Computed values

| Crystal | Symmetry | Case | Theory | Result | measured |
|---|---|---|---|---|---|
| InO | Pbca, #61 | - | r2SCAN meta-GGA | magnetization M 0.00 μB/atom | - |
| Tm2O2(O2) | C2/m, #12 | - | r2SCAN meta-GGA | ρ_calc 9.16 g cm⁻³; energy above the lowest-energy combination of other phases 11 meV/atom | - |
| InTe | Fm-3m, #225 | - | r2SCAN+rVV10 | ρ_calc 6.79 g cm⁻³; energy above the lowest-energy combination of other phases 48 meV/atom; cohesive energy of the solid 2.97 eV per atom; density of states at the Fermi energy 0.45 per eV per atom | InTe (I4/mcm): density = 6.29 g/cm³ (298 K) |
| BiCd2BF4 | I-4, #82 | - | HSE06 hybrid DFT | atomic volume 25.4 A^3/atom | - |
| AsTe2 | P-3m1, #164 | - | optB86b-vdW | ρ_calc 6.53 g cm⁻³; energy above the lowest-energy combination of other phases 53 meV/atom; density of states at the Fermi energy 0.60 per eV per atom | - |
| PbSn2O6 | P321, #150 | - | r2SCAN meta-GGA | magnetization M 0.00 μB/atom | - |
| Cu6AlSi | P-6m2, #187 | spin-orbit: if heavy | phonons alone in r2SCAN, at 300 K | resistivity due to phonon scattering at room temperature, calculated with the r2SCAN functional and any correction for spin-orbit interaction 6.30 uOhm cm; r2SCAN electron mean free path at room temperature, including any spin-orbit correction 14.4 nm | - |
| PaNiC2 | P4/nmm | - | r2SCAN meta-GGA | atomic volume 11.6 A^3/atom | - |